{"formula": "YAl", "sg": "Cmcm", "case": "(001) surface, 6.6 Å film", "xc": "GGA-PBEsol", "electron work function [eV]": 3.46}
{"formula": "monoclinic Cl1 K2 N2", "sg": "C2/m, #12", "xc": "PET-MAD-S 1.6 (machine-learned potential)", "Hill-averaged shear modulus G_H [GPa]": 10.62, "isotropic Young's modulus in the Voigt–Reuss–Hill (VRH) scheme [GPa]": 26.75, "Poisson's ratio (Voigt–Reuss–Hill average)": 0.260, "isotropic aggregate V_P [km s⁻¹]": 4.058, "S-wave velocity of the polycrystalline material [km s⁻¹]": 2.312, "Θ_D (elastic) [K]": 266.4}
{"formula": "Ba2SrZn2Ga2", "sg": "R-3m", "case": "(11-20) surface, 11.2 Å film", "xc": "GGA-PBEsol", "near-Fermi-level density of states (DOS, window half-width ≈ 0.2 eV) [states/eV per atom]": 0.844}
{"formula": "cubic Ag5 Al4 Ni3 Ti4", "sg": "P-43m, #215", "xc": "r²SCAN+rVV10", "mean atomic volume [Å³/atom]": 14.8}
{"formula": "hexagonal Hf1 Si1 Ti1 (10-10)", "sg": "P-62m, #189", "case": "12.0 Å thin film", "xc": "HSE06", "near-Fermi-level density of states (DOS, window half-width ≈ 0.2 eV) [states/eV per atom]": 0.567}
{"formula": "monoclinic S8 Sn1 Ti1 Zr2", "sg": "P2/m, #10", "case": "Te_{S} (site 2 of 4), 1/16 substitution", "xc": "LDA", "substitutional energy [eV]": 1.32}
{"formula": "tetragonal Cu1 La3 (110)", "sg": "P4/mmm, #123", "case": "10.3 Å thin film", "xc": "r²SCAN", "surface formation energy [J/m²]": 0.72}
{"formula": "rhombohedral ordered Mg0.4Cd0.6S0.6Te0.4", "sg": "R3m, #160", "xc": "WC", "remark": "doubtful: the gap is so narrow that the bands may be inverted", "hole conductivity effective mass (directional harmonic mean) [m₀]": 0.272}
{"formula": "monoclinic Al2 In1 P3 (010)", "sg": "Cc, #9", "case": "11.9 Å thin film", "xc": "GGA-PBEsol", "electron affinity (EA) [eV]": 4.31}
{"formula": "La3 Pd1", "case": "(100) film, ca. 7 Å thick, outermost lanthanum exchanged for cerium", "xc": "GGA-PBEsol", "electron work function [eV]": 3.01}
{"formula": "orthorhombic Ge2 Si6 Ta1 Ti3", "sg": "C222, #21", "case": "neutral V_{Si} (14-fold site), relative to the pure elements, supercell of 24 atoms", "xc": "HSE06", "remark": "doubtful: it includes the strain energy of another functional's geometry", "defect formation enthalpy ΔH_f [eV]": 2.51}
{"formula": "CuZnRhO4", "sg": "Imma", "case": "Au substituting for Zn, 1 in 4", "xc": "r²SCAN", "near-Fermi-level density of states (DOS, window half-width ≈ 0.4 eV) [states/eV per atom]": 0.590}